Simulation summary

Q: What does rigid-ion Morse (force field) give for Zn2MgO3 (P3m1, #156) ((10-10) in-plane biaxial strain of -3%)?
A: The volume is 11.5 Å3/atom.